Computed values

AuInSnSe3 (Cmcm) by r²SCAN+rVV10 -> K/μ 2.15, P-wave velocity VP 3.22 km/s, vt 1.72 km/s, vm 1.93 km/s, Debye characteristic temperature 196 K, amorphous limit of the lattice thermal conductivity 0.43 W/(m K)